{"formula": "non-crystalline Ga-Zn oxide of metal composition Ga:Zn = 1:1", "case": "O atom (bonded to 1 Ga and 2 Zn; 2.68 Å from the defect) at interstitial H (charge -1; as H on metal; nearest metals Zn at 1.6 Å, Zn at 1.8 Å, Ga at 2.8 Å, Zn at 2.9 Å and Zn at 2.9 Å)", "xc": "DFT-r2SCAN", "remark": "not checked against measurements; a learned potential made the glass; usually not the lowest form at this charge; without the cell's charged background, about 0.2 eV higher per unit of positive charge; with the core hole its sign may differ", "initial-state O 1s binding-energy shift (relative to its element's mean in the defect-free film) [eV]": -0.32, "initial-state O 1s binding-energy shift (relative to the same atom without the defect) [eV]": -0.46}
{"formula": "amorphous oxide with a metal composition of In:Ga:Zn = 1:3:6", "case": "O atom (bonded to 2 In, 1 Ga and 1 Zn; 2.68 Å from the defect) at an O vacancy holding two H (charge 0; as two H on metals; the missing O was bonded to 3 In and 1 Zn; nearest metals Zn at 2.3 Å, In at 2.3 Å, In at 2.4 Å, In at 2.5 Å and In at 3.0 Å)", "xc": "DFT-r2SCAN", "remark": "not checked against measurements; a learned potential made the glass; with the core hole its sign may differ", "initial-state O 1s binding-energy shift (relative to its element's mean in the defect-free film) [eV]": -0.11, "initial-state O 1s binding-energy shift (relative to the same atom without the defect) [eV]": -0.06}
{"formula": "non-crystalline Ga-Zn oxide of metal composition Ga:Zn = 1:2", "case": "O atom (bonded to 4 Zn; 3.19 Å from the defect) at an O vacancy (charge 0; the missing O was bonded to 1 Ga and 2 Zn; nearest metals Ga at 1.5 Å, Zn at 1.5 Å, Zn at 1.9 Å, Ga at 3.0 Å and Zn at 3.3 Å)", "xc": "DFT-r2SCAN", "remark": "not checked against measurements; a learned potential made the glass; with the core hole its sign may differ", "initial-state O 1s binding-energy shift (relative to its element's mean in the defect-free film) [eV]": -0.09, "initial-state O 1s binding-energy shift (relative to the same atom without the defect) [eV]": -0.17}
{"formula": "non-crystalline In-Zn oxide of metal composition In:Zn = 1:5", "case": "O atom (bonded to 2 In and 2 Zn; 3.08 Å from the defect) at interstitial H (charge +1; as a hydroxyl; nearest metals Zn at 2.2 Å, Zn at 2.3 Å, Zn at 2.4 Å, Zn at 2.5 Å and Zn at 2.6 Å)", "xc": "DFT-r2SCAN", "remark": "not checked against measurements; a learned potential made the glass; without the cell's charged background, about 0.2 eV higher per unit of positive charge; with the core hole its sign may differ", "initial-state O 1s binding-energy shift (relative to its element's mean in the defect-free film) [eV]": -0.23, "initial-state O 1s binding-energy shift (relative to the same atom without the defect) [eV]": -0.01}